orthorhombic N4 O1 Ti5 [Immm, No. 71], neutral N vacancy defect, N-rich conditions; r2SCAN; defect formation energy: 3.09 eV
rutile SnO2, neutral O vacancy defect, O-rich conditions; r2SCAN; defect formation energy: 4.55 eV
AgCdAlTe3 [I-42d], neutral Cd vacancy, Cd-rich; r2SCAN+rVV10; defect formation energy: 2.25 eV
Dy2AlS [Cmcm], neutral Al vacancy, Al-rich; r2SCAN; defect formation energy: 1.65 eV
triclinic Rb1 Sb2 Se4 [P-1, No. 2], neutral Se vacancy defect, Se-rich conditions; r2SCAN+rVV10; defect formation energy: 0.70 eV
triclinic As1 In3 Se6 [P-1, No. 2], neutral In vacancy defect, In-rich conditions; r2SCAN+rVV10; defect formation energy: 2.54 eV
LaFeTeO6 [P312], neutral Te vacancy, Te-rich; r2SCAN+U; defect formation energy: 9.98 eV
orthorhombic Bi1 La1 Sn1 [Cmcm, No. 63], neutral Bi vacancy defect, Bi-rich conditions; r2SCAN+rVV10; defect formation energy: 1.32 eV
orthorhombic Au1 Mg1 Zn2 [Cmcm, No. 63], neutral Mg vacancy defect, Mg-rich conditions; r2SCAN; defect formation energy: 1.47 eV
HgPt2S3 [P-3m1], neutral Pt vacancy, Pt-rich; r2SCAN; defect formation energy: 1.30 eV
Bi6SbO12 [R-3], neutral O vacancy, O-rich; r2SCAN; defect formation energy: -0.31 eV
orthorhombic Ag5 Ca2 Zn5 [Pmmm, No. 47], neutral Zn vacancy defect, Zn-rich conditions; r2SCAN+rVV10; defect formation energy: 1.00 eV
orthorhombic Fe3 Pd5 [Cmmm, No. 65], neutral Fe vacancy defect, Fe-rich conditions; r2SCAN; defect formation energy: 1.20 eV
tetragonal Al3 La4 O10 [I4/mmm, No. 139], neutral O vacancy defect, O-rich conditions; r2SCAN; defect formation energy: 6.48 eV
V2O(PO4) [I41/amd], neutral O vacancy, O-rich; r2SCAN; defect formation energy: 5.04 eV
LaCrAsO [P4/nmm], neutral O vacancy, O-rich; r2SCAN; defect formation energy: 4.95 eV